DFT results

r2SCAN with HSE06 band edges gives N_O in Bi2O6Sr (space group P-31m) (μi fixed by the host's decomposition phases) (remark: further charges may be stable) a defect formation energy at the valence band maximum (q = +2) of 2.15 eV, a defect formation energy at the valence band maximum (q = +1) of 3.62 eV, a defect formation energy at the valence band maximum (q = 0) of 5.38 eV and a defect formation energy at the valence band maximum (q = -1) of 8.84 eV.

r2SCAN+rVV10 with HSE06 band edges gives V_S in Ag3NbS2Se2 (space group Cmm2) (under the most favorable growth conditions for the defect) an energy of defect formation with the Fermi level at the gap centre of 2.05 eV.

r2SCAN meta-GGA predicts that V_As (q = 0) in Ag3As2Sr (space group C2/m) (4i site at (0.48, 0, 0.83), As-rich conditions) has an E_f (unrelaxed) of 1.37 eV and a net moment change of 0.0 μ_B.

r2SCAN meta-GGA gives V_Ga (q = 0) in L21 Co2FeGa (Ga-rich conditions) (remark: ends as Co on Ga's site beside a vacancy of Co) an E_f (unrelaxed) of 3.69 eV and a net moment change of 3 μ_B.

r2SCAN meta-GGA predicts that a (110) slab of L12 Co3Ta (a half-occupied layer of Co termination above TaCo) has a work function φ of 4.61 eV.

HSE06 hybrid DFT gives O_i in yttrium oxide fluoride (space group Pnma) a (2+/0) charge transition level above the VBM of 0.95 eV, a (2+/0) charge transition level below the CBM of 5.71 eV, a (0/2-) charge transition level above the VBM of 2.09 eV and a (0/2-) charge transition level below the CBM of 4.57 eV.

r2SCAN with HSE06 band edges gives Gd_W in monoclinic tungstic oxide (space group P21/c) (4e (0.03, 0.03, 0.28)) a number of unpaired non-4f electrons (q = +1) of 0.00, a number of unpaired non-4f electrons (q = 0) of 1, a number of unpaired non-4f electrons (q = -1) of 0.00 and a number of unpaired non-4f electrons (q = -3) of 0.00.

r2SCAN meta-GGA predicts that the Ni_i-S_Si associate in c-elemental silicon (remark: S_Si–Ni_i(-1) has rearranged away from the named sites) has a (0/1-) charge transition level above the VBM of 0.66 eV.